formula; symmetry; functional; result
LaFeCN; P4/nmm; DFT (r2SCAN); "C–N nearest-neighbor distance 1.41 Å; Fe–C nearest-neighbor distance 2.19 Å; La–N nearest-neighbor distance 2.55 Å"
LaTe; P63/mmc; r2SCAN+rVV10; La–Te nearest-neighbor distance 3.25 Å
Ba2CaCu2MoO8; P4/mmm; r2SCAN+U; "Mo–O nearest-neighbor distance 1.86 Å; Cu–O nearest-neighbor distance 1.95 Å; Ca–O nearest-neighbor distance 2.49 Å; Ba–O nearest-neighbor distance 2.75 Å"
Li2NiZrO4; I-4m2; r2SCAN+U; "Zr–O nearest-neighbor distance 2.07 Å; Ni–O nearest-neighbor distance 2.10 Å; Li–O nearest-neighbor distance 2.11 Å"
Lu2In; P63/mmc; DFT (r2SCAN); "Lu–In nearest-neighbor distance 3.02 Å; shortest Lu–Lu distance 3.28 Å"
Sr2Pt3Zn; P63/mmc; DFT (r2SCAN); "Pt–Zn nearest-neighbor distance 2.70 Å; Sr–Pt nearest-neighbor distance 3.16 Å"
CsAgCaCl4; P21/m; r2SCAN+rVV10; "Ag–Cl nearest-neighbor distance 2.52 Å; Ca–Cl nearest-neighbor distance 2.68 Å; Cs–Cl nearest-neighbor distance 3.28 Å"
CaCo2SiB; I4mm; DFT (r2SCAN); "Co–B nearest-neighbor distance 2.00 Å; Co–Si nearest-neighbor distance 2.20 Å; Ca–Co nearest-neighbor distance 2.97 Å"
Zr6FeBi2; P-62m; DFT (r2SCAN); "Zr–Fe nearest-neighbor distance 2.63 Å; Zr–Bi nearest-neighbor distance 3.06 Å"
Ca6Ag2Al; Immm; DFT (r2SCAN); "shortest Ag–Ag distance 2.85 Å; Ca–Ag nearest-neighbor distance 3.02 Å; Ag–Al nearest-neighbor distance 3.30 Å; Ca–Al nearest-neighbor distance 3.33 Å"
CuVP2S6; P1; r2SCAN+rVV10; "P–S nearest-neighbor distance 2.01 Å; Cu–S nearest-neighbor distance 2.20 Å; V–S nearest-neighbor distance 2.34 Å"
Sc6Ni2Si; Immm; DFT (r2SCAN); "shortest Ni–Ni distance 2.39 Å; Sc–Ni nearest-neighbor distance 2.51 Å; Sc–Si nearest-neighbor distance 2.76 Å"
parawollastonite-type CdSiO3; -; DFT (r2SCAN); "Si–O nearest-neighbor distance 1.60 Å; Cd–O nearest-neighbor distance 2.18 Å"
TmScGe2O7; C2; DFT (r2SCAN); "Ge–O nearest-neighbor distance 1.74 Å; Sc–O nearest-neighbor distance 2.09 Å; Tm–O nearest-neighbor distance 2.18 Å"
Rh6IrGa; P4/mmm; DFT (r2SCAN); "Rh–Ir nearest-neighbor distance 2.67 Å; shortest Rh–Rh distance 2.67 Å; Rh–Ga nearest-neighbor distance 2.69 Å"
TaNiSi; P21/m; DFT (r2SCAN); "Ni–Si nearest-neighbor distance 2.28 Å; Ta–Si nearest-neighbor distance 2.53 Å"